crystal; space group; case; functional; remark; result
Cu₂Pd; I4/mmm; (001) facet, 17.8 Å film; DFT-PBEsol; -; electronic DOS in a window of about ±0.2 eV centered on the Fermi energy 0.318 states/eV per atom
Au₈Pt; I4/mmm; -; EV93; -; electronic DOS in a window of about ±0.2 eV centered on the Fermi energy 0.290 states/eV per atom
AsAuTe; Cm; (010) facet, 8.0 Å film; DFT-HSE06; -; electronic DOS in a window of about ±0.2 eV centered on the Fermi energy 0.260 states/eV per atom
Rh₆Ta₇; R3̄m; (101̄1) facet, 13.3 Å film; r2SCAN+D3(BJ)-ATM+SOC; -; electronic DOS in a window of about ±0.2 eV centered on the Fermi energy 0.970 states/eV per atom
ZnNbF6; P312; (11-20) surface, 12.5 Å film; DFT-PBEsol; -; electronic DOS in a window of about ±0.2 eV centered on the Fermi energy 1.258 states/eV per atom
VSn2; -; (0001) film, about 7 Å thick; WC; -; "electronic DOS in a window of about ±0.2 eV centered on the Fermi energy 1.058 states/eV per atom; spin polarization near the Fermi level 27.47 %; largest on-site spin moment 2.617 μ_B"
GeMn₂SiY; I4mm; -; DFT (LDA); -; "electronic DOS in a window of about ±0.2 eV centered on the Fermi energy 0.580 states/eV per atom; spin polarization near the Fermi level -2.05 %; largest on-site spin moment 1.711 μ_B"
Hf₃N₇Ti₂Zr₂; C2/m; (100) facet, 9.8 Å film; rev-vdW-DF2; -; electronic DOS in a window of about ±0.2 eV centered on the Fermi energy 0.395 states/eV per atom
C₄TaZr₄; I4/m; -; vdW-DF3-opt2; -; electronic DOS in a window of about ±0.2 eV centered on the Fermi energy 0.475 states/eV per atom
Ag₄Au; -; (110) film, about 9 Å thick ({210} on the underlying cubic axes), with Cu for the outermost Ag; DFT-HSE06; doubtful; electronic DOS in a window of about ±0.2 eV centered on the Fermi energy 0.250 states/eV per atom
AlCu₂; P3̄m1; (101̄0) facet, 10.7 Å film; MS-B86bl; -; electronic DOS in a window of about ±0.2 eV centered on the Fermi energy 0.328 states/eV per atom
CrV₃; Immm; -; DFT (LDA); -; "electronic DOS in a window of about ±0.2 eV centered on the Fermi energy 1.242 states/eV per atom; average electron speed at the Fermi level 3.249 10⁵ m/s"
MoNiTi₂; P4/mmm; (110) facet, 8.7 Å film; DFT-HSE06; -; electronic DOS in a window of about ±0.2 eV centered on the Fermi energy 0.584 states/eV per atom
AlCoCuIr; F4̄3m; (110) facet, 6.2 Å film; optPBE-vdW; -; "electronic DOS in a window of about ±0.2 eV centered on the Fermi energy 1.089 states/eV per atom; spin polarization near the Fermi level -60.11 %; largest on-site spin moment 1.415 μ_B"
MoNbW₄; P3m1; (112̄0) facet, 9.0 Å film; r2SCAN+SOC; doubtful; electronic DOS in a window of about ±0.2 eV centered on the Fermi energy 0.614 states/eV per atom
Sc₂Se; Pnma; (100) facet, 14.4 Å film; HSE12; -; electronic DOS in a window of about ±0.2 eV centered on the Fermi energy 0.591 states/eV per atom
Ag₃Cu₄; R3̄m; (112̄0) facet, 6.8 Å film; DFT-PBEsol; doubtful: the k-mesh, or the interpolation on it, may be too coarse; electronic DOS in a window of about ±0.2 eV centered on the Fermi energy 0.335 states/eV per atom
CuGa₃Gd; I4mm; -; PBEsol+U; -; "electronic DOS in a window of about ±0.2 eV centered on the Fermi energy 0.240 states/eV per atom; spin polarization near the Fermi level -12.01 %; largest on-site spin moment 6.926 μ_B"
MoNTa; Cm; (010) facet, 4.4 Å film; optB88-vdW; -; electronic DOS in a window of about ±0.2 eV centered on the Fermi energy 0.552 states/eV per atom
NiSbSn; R3̄m; (0001) facet, 7.0 Å film; DFT-PBEsol; -; electronic DOS in a window of about ±0.2 eV centered on the Fermi energy 0.670 states/eV per atom
AgAu₄Ni; P4/mmm; (110) facet, 8.1 Å film; DFT-HSE06; -; electronic DOS in a window of about ±0.2 eV centered on the Fermi energy 0.317 states/eV per atom
In₃La₂Rh₂; C2/m; (100) facet, 14.1 Å film; DFT-PBEsol; -; electronic DOS in a window of about ±0.2 eV centered on the Fermi energy 0.794 states/eV per atom
Al₅MnPd₄; P4/mmm; (110) facet, 6.4 Å film; DFT-HSE06; -; "electronic DOS in a window of about ±0.2 eV centered on the Fermi energy 0.347 states/eV per atom; spin polarization near the Fermi level -2.94 %; largest on-site spin moment 4.249 μ_B"
SiSn; Fmmm; (001) surface, 21.9 Å film, hydrogen-capped; rev-vdW-DF2; -; electronic DOS in a window of about ±0.2 eV centered on the Fermi energy 0.053 states/eV per atom
Ga₃PdRh₂Sc₃; P6̄2m; (101̄0) facet, 6.2 Å film; optB88-vdW; doubtful; electronic DOS in a window of about ±0.2 eV centered on the Fermi energy 0.696 states/eV per atom
Ba₃Cu₂Pd₂; C2/m; -; DFT-HSE06; -; electronic DOS in a window of about ±0.2 eV centered on the Fermi energy 0.339 states/eV per atom
Ge₆Ir₄Y; I4̄2m; (001) facet, 8.9 Å film; rev-vdW-DF2; -; electronic DOS in a window of about ±0.2 eV centered on the Fermi energy 0.379 states/eV per atom
SbScV; -; (001) film, about 13 Å thick (on the ordered crystal's own axes), with Y for the outermost Sc; DFT-r2SCAN; -; "electronic DOS in a window of about ±0.2 eV centered on the Fermi energy 0.648 states/eV per atom; spin polarization near the Fermi level -1.38 %; largest on-site spin moment 0.501 μ_B"
CaMgYZn; P4mm; (110) facet, 5.0 Å film; DFT (LDA); -; electronic DOS in a window of about ±0.2 eV centered on the Fermi energy 0.836 states/eV per atom
CoPtSi; F4̄3m; (110) facet, 5.8 Å film; DFT-r2SCAN; -; "electronic DOS in a window of about ±0.2 eV centered on the Fermi energy 0.442 states/eV per atom; spin polarization near the Fermi level -25.47 %; largest on-site spin moment 1.385 μ_B"
GeLaNRu₂; Cmcm; (100) facet, 5.9 Å film; EV93; -; electronic DOS in a window of about ±0.2 eV centered on the Fermi energy 0.703 states/eV per atom
MoRu₂; C2/m; (110) facet, 7.8 Å film; DFT-r2SCAN; -; electronic DOS in a window of about ±0.2 eV centered on the Fermi energy 0.929 states/eV per atom